First-principles data

PBEsol predicts that PbCoLa in P4/nmm, No. 129 has a lowest zone-center optical phonon frequency (negative if imaginary) of 41.84 cm-1.